Computed values

r2SCAN+rVV10 predicts that YLaRb$_{2}$S$_{4}$ in No. 10 has a m$_{h}$* (4° from a) of 0.74 m₀, a hole effective mass along [010] of 1.0 m₀ and a hole eff. mass (4° from ab-plane normal) of 4.2 m₀. r2SCAN+rVV10 gives In$_{5}$K$_{3}$Se$_{8}$ in No. 89 a K 3p orbital occupancy per atom of 6.0, a DOS-weighted average of E − E$_{VBM}$ over occupied K 3p states of -13.44 eV, an In 5s orbital occupancy per atom of 1.2, a DOS-weighted average of E − E$_{VBM}$ over occupied In 5s states of -4.56 eV, an In 5p orbital occupancy per atom of 1.5 and a Se 4p orbital occupancy per atom of 4.7.